DFT results

H-adsorbed Si(111) (θ = 15.6 H/nm², clean starting surface: 2×2 with adatoms and rest atoms) (surface unit cell of 1.53 nm²) was studied in r2SCAN+rVV10 (remark: a rebuilt layer, which a real surface needn't reach; from a provisional projection), where its pre-modification mean ICOHP of intact back bonds to Si for lifted surface Si coordinated by 3 added H equals -5.51 eV and its average ICOHP of the intact back bonds to Si after modification, for a lifted surface Si atom bonded to 3 added H equals -5.52 eV.